crystal, symmetry, system, theory, remark, result
HfZrO4 (hafnium zirconate), "Pc, monoclinic", "Si_Hf–Mg_Hf complex, polar orthorhombic phase, Hf and Zr in alternate (001) planes, charge -2, C1 symmetry, local vibrational mode: the highest of 3, mainly a stretch of O-Si", r²SCAN, "its lab check passed, but had no case like this", change in harmonic wavenumber when the defect's silicon-28 atom is replaced by silicon-30 -14.1 cm-1; harmonic isotopic shift on replacing ¹⁶O with ¹⁸O at a site 1.60 Å from the defect's Si -25.6 cm-1
baddeleyite (zirconium(IV) oxide), -, "Mg_Zr defect, charge 0, C1 symmetry, local vibrational mode: the only one, mainly a stretch of O-O", r²SCAN, "its lab check passed, but had no case like this", isotopic shift in harmonic frequency when the defect's ¹⁶O is replaced by ¹⁸O -24.8 cm-1; change in harmonic vibrational wavenumber when one ¹⁶O located 1.49 Å from the defect's oxygen is replaced by ¹⁸O -23.3 cm-1
zinc-blende ZnS, F-43m, "interstitial H, charge -1, C2v symmetry, local vibrational mode: the 3rd highest of 3, a bend or wag of H across its bonds to Zn and Zn", r²SCAN, -, "deuterium isotopic shift Δν in the harmonic approximation (D substituted for the defect H) -231.2 cm-1; ν(H)/ν(D) (harmonic, H → D at the defect) 1.386"
diamond-cubic Ge, Fd-3m, "Sb on Ge's site next to Si on Ge's site, at the measured lattice, charge +1, C3v symmetry, local vibrational mode: the 2nd highest of 2, mainly a stretch of Sb-Si", r²SCAN, -, change in harmonic wavenumber when the defect's silicon-28 atom is replaced by silicon-30 -10.0 cm-1
GaN (gallium mononitride), -, "N_i–B_Ga complex, charge +1, Cs symmetry, local vibrational mode: the 4th highest of 8", r²SCAN, may lie within the host's longitudinal optical band, Δω_harm (¹⁴N → ¹⁵N at the defect N) -0.9 cm-1; ¹¹B→¹⁰B isotope shift of the harmonic frequency for the defect's B atom 15.0 cm-1
molybdenite (moly disulfide), "P63/mmc, hexagonal", "W_Mo–C_S complex, 2H polytype, at the measured lattice, charge -1, Cs symmetry, local vibrational mode: the 2nd highest of 3", r²SCAN, -, ¹²C→¹³C isotope shift of the harmonic frequency for the defect's C atom -20.7 cm-1
HfSiO4 (hafnium(IV) silicate), "I41/amd, tetragonal", "Y_Hf–Si_Hf complex, charge -1, Cs symmetry, local vibrational mode: the only one, mostly of atoms other than the defect's Si, in a phonon gap", r²SCAN, "its lab check passed, but had no case like this", change in harmonic wavenumber when the defect's silicon-28 atom is replaced by silicon-30 -1.6 cm-1; harmonic isotopic shift on replacing ¹⁶O with ¹⁸O at a site 1.73 Å from the defect's Si -23.5 cm-1
diamond (carbon), -, "C_i–Ge_C complex, charge -2, Cs symmetry, local vibrational mode: the 3rd highest of 5 found about its light atoms, mostly of atoms other than the defect's C", r²SCAN, "the defect has a further local mode, which wasn't calculated", harmonic isotopic shift Δν relative to ¹²C on ¹³C labeling of a single site 1.33 Å from the C of the defect -17.4 cm-1
HfO2 (hafnium(IV) oxide), "Pca21, orthorhombic", "H_i–C_O complex, charge +3, at a 3-fold site of O, C1 symmetry, local vibrational mode: the 4th highest of 5, mainly a stretch of O-C", r²SCAN, "its lab check passed, but had no case like this", ¹²C→¹³C isotope shift of the harmonic frequency for the defect's C atom -23.0 cm-1; harmonic isotopic shift on replacing ¹⁶O with ¹⁸O at a site 1.44 Å from the defect's C -15.7 cm-1
InP (indium monophosphide), -, "V_P–N_P complex, charge -1, C1 symmetry, local vibrational mode: the 2nd highest of 3", r²SCAN, -, Δω_harm (¹⁴N → ¹⁵N at the defect N) -14.1 cm-1
cubic yttrium sesquioxide, "Ia-3, cubic", "H_i–Ge_Y complex, charge +2, C1 symmetry, local vibrational mode: the 3rd highest of 3 found about its light atoms, a bend or wag of H across its bond to O", r²SCAN, -, "deuterium isotopic shift Δν in the harmonic approximation (D substituted for the defect H) -235.6 cm-1; ν(H)/ν(D) (harmonic, H → D at the defect) 1.358; harmonic isotopic shift on replacing ¹⁶O with ¹⁸O at a site 0.99 Å from the defect's H -1.8 cm-1"